Calculations on an B interstitial at the coincidence-lattice interface between tetragonal-phase MoSi₂(110) and Ru(0001) (one impurity atom per 1.24 nm², near-coincidence match of 7:19 surface cells, in-plane rotation 4.2°, misfit accommodated by straining the ruthenium 1.6% and 1.3%) with r2SCAN (remark: not checked against measurements; an idealized interface, with no sites tried inside the Ru) yield an E_seg at the most stable site, relative to a bulk MoSi₂ interstitial site (negative = bound) of -1.75 eV.